First-principles data

With RPBE//r2SCAN+rVV10, we obtain for the etch step *GaF + HCl(g) → *GaF-Cl + H (on 1 N) (HCl splitting its H-Cl bond) on GaN(10$\bar{1}$0) with each surface Ga terminated by one F and each surface N by one H (0.99 nm² surface cell) (remark: not checked against measurements) an activation energy from the adsorbed state of 2.88 eV, a TS energy relative to isolated reactants of 2.86 eV and an E$_a$,rev of 1.72 eV.
Calculations on the ligand transfer O* + TaF5 → O-TaF4* + F*, which hands F to a top Si atom (originally bonded to 4 O) on amorphous SiO2 with 1.4 free OH per nm² (1.45 nm² cell) with HSE06-D3(BJ)//r2SCAN+rVV10 (remark: not checked against measurements; a higher saddle may lie on the way; a lower path may exist; one patch of a glass that a learned potential made; the barrier may be largely the molecule's release from another site; the site is in a strained three-membered ring; the surface is metastable, as it has a lower form) yield an activation energy from the adsorbed state of 1.14 eV, a transition state energy with respect to the separated reactants of -0.17 eV and an effective activation energy E$_a$,eff (largest uphill climb from any state to a later one) of 1.14 eV.
With RPBE//r2SCAN+rVV10, we obtain for the ligand transfer F* + Sn(acac)2 → acac* + SnF(acac), which hands acac to a top Sc atom (originally bonded to 5 F) on ScF3(100) at its fivefold site (1.62 nm² cell) (remark: r2SCAN+rVV10 missed its lab check on barriers; a higher saddle may lie on the way; a lower path may exist; the saddle covers only a later part of the step) an activation barrier from the start of the path of 0.52 eV and a transition state energy with respect to the separated reactants of 0.19 eV.
Calculations on the reaction OH* + MeOH → OMe* + H2O (surface group's replacement) on hydroxylated cubic bixbyite In$_2$O$_3$(111) with 3.4 bridging OH groups per nm² (1.78 nm² surface cell) with RPBE//r2SCAN+rVV10 (remark: not checked against measurements; the barrier may be largely the molecule's release from another site) yield an activation energy from the adsorbed state of 0.60 eV, an E$_{TS}$ relative to separated reactants of 0.16 eV, an E$_a$,rev (largest minimum-to-saddle rise) of 0.40 eV and an overall energy barrier including desorption (largest rise from any state to a later one) of 0.61 eV.